First-principles data

With AM05, we obtain for the (110) surface of HfV2O6 (space group C2/m) (film thickness 6.5 Å) a CBM depth below vacuum of 4.25 eV.

Calculations on a sheet of CaCdI4 (space group C2/m) (2 layers) with TASK yield a CBM depth below vacuum of 3.38 eV.

With DFT-LDA, we obtain for the (010) surface of MnBiS2Cl (space group Pnma) (film thickness 5.7 Å) (remark: not the ground state) a CBM depth below vacuum of 4.61 eV.

With DFT-LDA, we obtain for the (100) surface of CaHOF (space group Pmn2_1) (film thickness 8.8 Å) a CBM depth below vacuum of 1.77 eV.

Calculations on the (100) surface of ordered In0.6Al0.4P0.2As0.8 (space group Imm2) (film thickness 6.2 Å) with DFT (PBEsol) yield a CBM depth below vacuum of 4.86 eV.

With HSE06 hybrid DFT, we obtain for the (010) surface of Sr2ScBiO6 (space group P2_1/c) (film thickness 8.7 Å) a CBM depth below vacuum of 4.20 eV.

Calculations on the (001) surface of Pb4CdS5 (space group I4/m) (film thickness 5.9 Å) with r²SCAN+rVV10 yield a CBM depth below vacuum of 2.70 eV.

With DFT-LDA, we obtain for the (11-20) surface of AlGeO3 (space group P-31m) (7.3 Å film) a CBM depth below vacuum of 4.96 eV.

Calculations on the (010) surface of BiAlTe3 (space group P21/m) (12.4 Å film) with r²SCAN+D3(BJ)-ATM yield a CBM depth below vacuum of 4.11 eV.

Calculations on the (100) surface of ordered Mg0.5Cd0.5S0.5Se0.5 (space group Pmn2_1) (film thickness 8.3 Å) with HSE06 hybrid DFT yield a CBM depth below vacuum of 3.51 eV.

Calculations on the (100) surface of Cs2AuMnBr6 (space group I4/mmm) (11.6 Å film) with HSE06 hybrid DFT yield a CBM depth below vacuum of 5.41 eV.

Calculations on the (11-20) surface of MgCu2Se2 (space group R-3m) (film thickness 15.7 Å) with DFT (PBEsol) yield a CBM depth below vacuum of 4.35 eV.

With DFT (PBEsol), we obtain for the (110) surface of ordered Cs0.8K0.2Au (space group P4/mmm) (film thickness 11.7 Å) a CBM depth below vacuum of 2.47 eV.

With HSE06 hybrid DFT, we obtain for the (010) surface of AgMnO4 (space group P2_1/c) (film thickness 12.5 Å) a CBM depth below vacuum of 5.17 eV.

Calculations on neutral antisite Te on the Se sublattice (next to 3 Sb) in a sheet of BiSbTe2Se (periodic cell with 20 atoms) with PBE0@PBE (remark: doubtful) yield a CBM depth below vacuum of 4.03 eV.

With HISS, we obtain for the (010) surface of Ag2HgGeSSe3 (space group Cm) (16.6 Å film) a CBM depth below vacuum of 4.99 eV.

Calculations on the (11-20) surface of SrMg2H6 (space group P-31m) (film thickness 10.2 Å) with HSE06 hybrid DFT (remark: doubtful: the cells may differ in a second way, such as a distortion that only some of them made, so their differences needn't come from the stated change) yield a CBM depth below vacuum of 2.04 eV.

With HSE12s, we obtain for the (010) surface of ordered Mg0.2Cd0.8Se (space group Cm) (film thickness 6.4 Å) a CBM depth below vacuum of 3.74 eV.

With DFT (PBEsol), we obtain for the (100) surface of Ba2Cu2Cd2S5 (space group C2/m) (19.9 Å film) a CBM depth below vacuum of 2.61 eV.

Calculations on the (100) surface of Ga3N2P (space group C2) (film thickness 5.1 Å) with r2SCAN meta-GGA yield a CBM depth below vacuum of 4.38 eV.

Calculations on the (11-20) surface of Pd2TeSe6 (space group P-31m) (film thickness 10.1 Å) with DFT (PBEsol) yield a CBM depth below vacuum of 4.80 eV.

With DFT-LDA, we obtain for the (110) surface of BaTiO3 (space group C2/c) (film thickness 15.1 Å) a CBM depth below vacuum of 1.82 eV. In the lab, BaTiO3 (phase not stated) shows an electron affinity of 3.82 eV (conduction band minimum relative to vacuum).

Calculations on the (100) surface of Cd3Zn3S4Se2 (space group C2) (film thickness 6.0 Å) with r²SCAN+SOC yield a CBM depth below vacuum of 3.73 eV.

With PBEsol+D3, we obtain for the (010) surface of CdZnS2 (space group Cm) (3.9 Å film) a CBM depth below vacuum of 3.41 eV.

Calculations on the (010) surface of PbSn2Te3 (space group Immm) (film thickness 12.7 Å) with DFT (PBEsol) yield a CBM depth below vacuum of 3.66 eV.

With HSE06 hybrid DFT, we obtain for the (11-20) surface of OsTlO3 (space group R-3) (film thickness 8.2 Å) a CBM depth below vacuum of 4.33 eV.

Calculations on a two-dimensional structure of ordered WSe0.5Te1.5 (space group Pmc2_1) (number of layers: 1) with HSE12s (remark: doubtful) yield a CBM depth below vacuum of 3.41 eV.

With HSE06 hybrid DFT, we obtain for the (110) surface of In2AlAs3 (space group C222_1) (film thickness 5.6 Å) (remark: doubtful: the cells may differ in a second way, such as a distortion that only some of them made, so their differences needn't come from the stated change) a CBM depth below vacuum of 3.79 eV.

With HISS+SOC, we obtain for the (100) surface of zircon-type LuVO4 (film thickness 10.5 Å) a CBM depth below vacuum of 4.02 eV.

With HSE06 hybrid DFT, we obtain for the (010) surface of HgIn2PbCl4 (space group C2/m) (6.5 Å film) a CBM depth below vacuum of 3.19 eV.

Calculations on the (10-11) surface of KNbO3 (space group R-3) (film thickness 9.1 Å) with AM05 yield a CBM depth below vacuum of 1.61 eV.

With r²SCAN+D3(BJ)+SOC, we obtain for the (0001) surface of hexagonal LaH3O3 (film thickness 5.7 Å) a CBM depth below vacuum of 1.05 eV.